First-principles data

r2SCAN+rVV10//rev-vdW-DF2 gives N₂H₄* + I* → NH₂NH* + HI* on Cu(111) (remark: not checked against measurements) a ΔE_r (each adsorbed species calculated separately) of 1.74 eV.

rev-vdW-DF2//r2SCAN+rVV10 gives the etch step *AsH + HCl(g) → Cl (on 1 Ga) + *AsH-H (HCl splitting its H-Cl bond; once the site has reacted with 1 HCl) on bare GaAs(110) (1.35 nm² cell) (remark: not checked against measurements) an energy of adsorption before reaction (negative = favourable) of -0.67 eV and a product energy minus the sum of the isolated reactant energies of -0.38 eV.

r2SCAN+rVV10 with HSE06 band edges predicts that K on Hf's site in 1T-HfS2 (space group P-3m1) (remark: a lower state may be missing) has a charge-state transition level (−/3−) referenced to the VBM of 0.85 eV and a charge-state transition level (−/3−) under the CBM of 1.00 eV.

rev-vdW-DF2 gives RhCl adsorbed on Al/Rh-terminated RhAl(110) precovered with 4.9 I per nm² (1.01 nm² cell) (remark: this method missed its lab check on clean surfaces) a reaction energy of formation from solid rhodium, gaseous HCl and gaseous H₂ of -0.42 eV and a change in E_ads with respect to the pristine surface (positive = less strongly bound) of -0.27 eV.

rev-vdW-DF2 gives CH3 adsorbed on Mo(110) precovered with 6.2 I per nm² (1.12 nm² cell) a closest C(ads)–Mo(surf) contact of 2.24 Å and a r_max(C–H), adsorbate-internal bonds of 1.12 Å.

RPBE//r2SCAN+rVV10 predicts that the etch step (*N)Si(OH)3 + H2O(g) → *NH + Si(OH)4(g) (H2O breaking the last Si-N back bond; once the site has reacted with 2 H2O) on amorphous Si3N4 with 4.3 NH2 and 4.3 NH per nm² (at the Si that starts bonded to O at 1.62, O at 1.64, O at 1.64 and N at 1.75 Å, whose 1.75 Å bond breaks, 1.16 nm² cell) (remark: not checked against measurements; one patch of a glass that a learned potential made; one site of one small amorphous model; the surface is metastable, as it has a lower form) has an energy of adsorption before reaction (negative = favourable) of -0.21 eV.

r2SCAN gives interstitial Si in amorphous Ru₅₀Zr₅₀ (relaxed from the largest voids, mean over sites) (remark: not checked against measurements; a learned potential made the glass) an E_sol (ref. bulk Si) of -1.25 eV.

r2SCAN on HSE06 geometries predicts that Al at the Zr position neighboring C at the O position in monoclinic zirconia (space group P2₁/c, no. 14) (charge +2, spin 1/2, on the O site with 3 Zr at a mean 2.09 Å, about C1 symmetry, nucleus: Zr with 7 O at 2.08 to 2.30 Å, 3.21 Å from the atom with the most spin) has a quadrupole interaction constant eQV_zz/h for zirconium-91 of -30.0 MHz and a Voronoi spin population of the atom of 0.015 electrons.

r2SCAN predicts that Ta at the Σ3 (112)[11̄0] symmetric tilt grain boundary (coherent twin) in bcc W (substituting for W, 8.13 solute atoms per nm²) (remark: the solute's site lies off the boundary plane) has a shortest Ta–Ta interatomic distance of 2.74 Å, a minimum Ta-W distance of 2.82 Å, a Bader charge on the tantalum solute of 0.67 e and a segregation-induced normal expansion of the grain boundary, relative to the undecorated boundary of 0.09 Å.

HSE06 gives B in an interstitial position in MgZn₇Se₈ (space group F4̄3m, no. 216) (an ordered alloy, with the pure elements as reservoirs) (remark: a lower state may be missing; not checked against measurements) an energy of defect formation with the Fermi level at the gap centre of 4.00 eV, an equilibrium charge state for a mid-gap Fermi level of 1 e, a charge-state +1 formation energy (E_F at the VB maximum) of 2.75 eV, a charge-state 0 formation energy (E_F at the VB maximum) of 4.71 eV and a charge-state -1 formation energy (E_F at the VB maximum) of 6.99 eV.

B3LYP-D4/C-PCM predicts that the second transition state in the aqueous cleavage of the Si-H bond of Si(SiH3)2F-H (a cluster model of silicon) by water (helped by NH3) (3 further explicit waters, etchant at 1 mol/L, associative path; at this point: Si-H breaks and H transfer) has an interatomic distance r(Si-H) for the bond to the departing group of 1.953 Å and an imaginary frequency magnitude of 921 cm^-1.

r2SCAN+rVV10 on rescaled rev-vdW-DF2 geometries gives O in a subsurface interstitial site of stepped Ru(101̄5) (the most weakly bound atom of an adsorbed layer of 4.9 O atoms/nm² (5 per cell), with the others left on the surface, most stable site 2.15 to 4.3 Å deep) (remark: the same calculation in rev-vdW-DF2 missed its lab check on pure metals) an energy relative to adsorbed O of 3.89 eV.

HSE06 predicts that N on O's site next to interstitial Li in alpha-quartz SiO2 (space group P3221) (charge -1, spin 1/2, about C1 symmetry, nucleus: Si with 4 O at 1.66 to 1.74 Å, with the most spin) (remark: this charge is never the stable one) has a Voronoi spin population of the atom of 0.504 electrons, a site-projected net spin of s character (PAW sphere) of 0.101 electrons, a local p-channel spin population (PAW-sphere projection) of 0.101 electrons and a N_d↑ − N_d↓ in the atom's PAW sphere of 0.028 electrons.

PBEsol ΔSCF on HSE06 geometries predicts that an N atom (bonded to 1 N at 1.26 Å and 2 Ga at 2.02 to 2.08 Å; 1.6 Å from the defect's centre; 5.7 Å into the GaN from the interface at the N face (000-1) of GaN) at a Ga vacancy (charge +3; 4.2 Å into the GaN from the interface at the N face (000-1) of GaN) in a stack of Al₂O₃-on-GaN heterostructure with (0001) substrate orientation (remark: atoms' shifts narrowly missed their lab check; one small model of the interface; the glass has partly ordered; atoms move off their sites; not converged with the cell's size) has a N 1s core-level shift relative to the same atom in the defect-free structure of 2.29 eV and an initial-state component of the N 1s CLS vs. the same atom in the defect-free cell of 2.52 eV.

HSE06 gives C at the O position neighboring Ga at the Hf position in HZO (space group Pc, no. 7) (an ordered alloy, in its lowest form at each charge) (remark: not checked against measurements) a P_min (q = +3, E_F at VBM), lowest principal value of the elastic dipole tensor P_ij (P > 0 for expansion) of 0.5 eV, a middle principal elastic dipole moment at charge +3, Fermi level at VBM (sign convention: positive expands the crystal) of 7.1 eV and a maximum principal elastic dipole, charge +3, E_F − E_VBM = 0 (positive for expansion) of 23.5 eV.

HSE06 on r2SCAN geometries gives an H atom (neighbours Ga at 1.65 Å (which has 3 O), Zn at 1.94 Å (3 O); nearest O at 2.70 and 2.75 Å) at an O vacancy holding one H (charge 0; as H on metal; the missing O was bonded to 1 Ga and 3 Zn; nearest metals Zn at 1.7 Å, Zn at 2.0 Å, Zn at 2.1 Å, Ga at 2.2 Å and Zn at 3.3 Å) in non-crystalline Ga-Zn oxide of metal composition Ga:Zn = 1:2 (remark: not checked against measurements; a learned potential made the glass; this form is never the stable one in HSE06) a ¹H isotropic hyperfine parameter a of 80 MHz, a ¹H A-tensor principal value (smallest by absolute value) of 69.0 MHz, a ¹H hyperfine coupling tensor principal component (intermediate in magnitude) of 70.0 MHz and a largest-magnitude principal value of the ¹H hyperfine tensor of 101 MHz.

r2SCAN molecular dynamics gives the recoil ejection of OH from the surface of hydroxylated MgO(111), with 13.1 bridging OH per nm² (kick along the outward normal to the group OH as a whole, which has 3 O-Mg bonds to the surface and whose O lies 0.96 Å below the highest atom, 0.91 nm² cell at 0 K, one trajectory after a recoil of 6.9 eV) (remark: the fragment may still share charge with the slab where its flight was stopped) a PE gain (t = 54.31 fs) of 4.41 eV.

rev-vdW-DF2 gives Sc in place of one Si atom 3.5 Å below the Ni-terminated δ-Ni2Si(100) surface (axes b < a < c) a Sc height above the topmost atoms of the clean surface of -3.60 Å, an off-site displacement of Sc of 0.10 Å, a minimum Sc–Ni interatomic distance of 2.45 Å, a net charge on scandium (Bader partitioning) of 1.33 e and a largest shift in a host atom's position of 0.21 Å.

DD-PBE0 on HSE06 geometries predicts that Si on Hf's site next to Si on Hf's site in HfSiO4 (space group I41/amd) (charge +3, spin 3/2, about C1 symmetry, nucleus: Hf with 8 O at 2.04 to 2.33 Å, 4.05 Å from the atom with the most spin) (remark: the isotropic part lacks core polarization) has an isotropic hyperfine coupling constant of ¹⁷⁷Hf of -9.47 MHz and a dipolar ¹⁷⁷Hf hyperfine coupling constant T (A∥ = a_iso + 2T) of -0.24 MHz.

PBEsol on HSE06 geometries gives Zr at the Hf position neighboring Cu in an interstitial position in monoclinic hafnium oxide (space group P2₁/c, no. 14) (charge +2, spin 1/2, about C1 symmetry, nucleus: Zr with 7 O at 2.04 to 2.26 Å, part of the defect, 3.8 Å from the atom with the most spin) (remark: hardly checked against measurements for such a metal; the isotropic part is numerically unsure by about 3 MHz; the isotropic part lacks core polarization) a ⁹¹Zr isotropic hyperfine coupling constant of -0.95 MHz.

HISS predicts that F at a regular Si–Si bond near the interface of SiO₂ on relaxed (unstrained) Si₀.₂₅Ge₀.₇₅(001) (0.7 Å into the Si0.25Ge0.75 from interface 2) (remark: one site in one model; the passivant doesn't stay bonded at the defect; the defect moves or rebonds away from this site; not checked against measurements) has a passivation reaction energy E_r (products minus reactants) using F₂ molecules as the reference, with the Fermi level halfway between the Si₀.₂₅Ge₀.₇₅ band edges of -3.35 eV and a passivation reaction energy (negative if exothermic) from HF, releasing 1/2 H₂, Fermi level at mid-gap of Si₀.₂₅Ge₀.₇₅ of -0.31 eV.

ωB97X-D3(BJ) predicts that gaseous HfBrF3 has a net dipole moment of 0.04 D.

RPBE//r2SCAN+rVV10 gives the reaction In(CH3)3(g) → In(CH3)2* + CH3* (dissociative adsorption; In(CH3)2 goes to the As atom and CH3 to the In atom) at a threefold atom at the trench's edge and the dimer atom that it bears (bare In and bare As) on clean InAs(001)(2×4)-β2 (2.96 nm² cell) (remark: not checked against measurements) a ΔE_ads before reaction (negative if bound) of 0.14 eV and a reaction energy with the separated reactants as the zero of energy, to the product of -0.37 eV.

RPBE//r2SCAN+rVV10 predicts that the etch step *TaF3 + *F → TaF4(g) (the Ta is an adatom, and takes F from the terrace) on Ta(110) with 0.8 F per nm² on its terrace (1.23 nm² cell) (remark: not checked against measurements; a higher saddle may lie on the way; the open-shell product is less sure) has a max_(i<j) (E_j − E_i) along the reaction path, including desorption of 2.27 eV.